Calculated properties

Compound, Symmetry, System, Method, Mean distance from the doped site to its 18 nearest neighbours [Å], Change in volume per atom [%]
Au5Ba, P6/mmm, "substitutional La impurity at the Ba site, 1 in 6", DFT-r2SCAN, 3.531, -0.936